{"formula": "CaPbHfTiO6", "sg": "I-4", "xc": "DFT (PBE)", "remark": "doubtful: the cell and its end members may not have kept one structure", "excess enthalpy over a mechanical mixture of I-42m CaPbTi2O6 and I-42m CaPbHf2O6 [meV atom⁻¹]": 5.841}